DFT-HSE06 run on θ-alumina in C2/m, No. 12, Va_O–Va_Al center, charge +2, spin 3/2, on the Al site with 4 O at a mean 1.77 Å and the O site with 3 Al at a mean 1.83 Å, about Cs symmetry, nucleus: Al with 4 O at 1.76 to 1.79 Å, 5.98 Å from the atom with the most spin, mean of 2 alike (remark: the ground state is unsure) finished: ²⁷Al CQ = -7.17 MHz, EFG asymmetry parameter η = 0.59, spin-up minus spin-down electron count in the atom's Voronoi cell = -0.003 electrons, atomic s spin population ρs (PAW sphere) = -0.002 electrons, spin-up minus spin-down p occupation in the atom's PAW sphere = -0.003 electrons, integrated d spin density inside the atomic PAW sphere = 0.001 electrons
PBEsol on HSE06 geometries run on wurtzite aluminum nitride, Al_N, charge -1, spin 1/2, about Cs symmetry, nucleus: Al with 4 Al at 2.25 to 2.27 Å, part of the defect and with the most spin finished: ²⁷Al CQ = 22.6 MHz, spin-up minus spin-down electron count in the atom's Voronoi cell = 0.361 electrons